crystal  symmetry  system  theory  result
4H-silicon carbide  -  scandium replacing silicon, at the 2a Wyckoff position with 4 C nearest neighbours, average distance 1.88 Å  DFT-HSE06  Sc–C nearest-neighbour bond length for charge 0 2.09 angstrom; off-center displacement of Sc (charge state 0) 0.16 angstrom; Sc–C nearest-neighbour bond length for charge -1 2.10 angstrom; off-center displacement of Sc (charge state -1) 0.07 angstrom
C  Fd-3m  Sc on C's site  DFT-r2SCAN  Sc–C nearest-neighbour bond length for charge +2 1.81 angstrom; off-center displacement of Sc (charge state +2) 0.50 angstrom; Sc–C nearest-neighbour bond length for charge +1 1.82 angstrom; off-center displacement of Sc (charge state +1) 0.44 angstrom; Sc–C nearest-neighbour bond length for charge 0 1.84 angstrom; off-center displacement of Sc (charge state 0) 0.39 angstrom